Calculated properties

Within r2SCAN meta-GGA, RhTeBr (space group Pnma) is found to have a share of the positive part of the expansion at 300 K that modes with a negative Grüneisen parameter cancel, by r2SCAN of 1 %, a lowest thermal expansion in any direction at 300 K by r2SCAN of -0.7 10⁻⁶/K, a highest thermal expansion in any direction at 300 K by r2SCAN of 40.5 10⁻⁶/K and a thermal expansion along the least expanding axis at 300 K by r2SCAN of -0.7 10⁻⁶/K.

Within r2SCAN meta-GGA, monoclinic NbNdO₄ is found to have a share of the positive part of the expansion at 300 K that modes with a negative Grüneisen parameter cancel, by r2SCAN of 1 %.